* CsGeTaS5 (P-1), (1 0 0) surface plane, t_film = 13.2 Å: LDA ionization potential 5.35 eV
* NiRe2O8 (P-3m1), sheet, 1 layer: HISS ionization potential 10.26 eV
* ordered CdS0.75Te0.25 (Cm), (0 1 0) surface plane, t_film = 6.4 Å: r2SCAN+rVV10 ionization potential 6.06 eV
* K2NiF4-type ZrBa2O4, (1 0 0) surface plane, t_film = 10.4 Å: r2SCAN+D3(BJ)-ATM ionization potential 3.86 eV
* copper(II) tetracyanoborate (CuB2C8N8), two-dimensional (2D) nanosheet: PBEsol ionization potential 8.73 eV
* SnPb5S4Se2 (P-3m1), (10-10) surface plane, t_film = 10.9 Å: SOGGA ionization potential 4.66 eV
* SnLa2BaO6 (P21/c), (0 0 1) surface plane, t_film = 17.4 Å: HSE06 ionization potential 4.65 eV
* SrMnF6 (R-3m), (11-20) surface, 7.1 Å film: HISS ionization potential 11.94 eV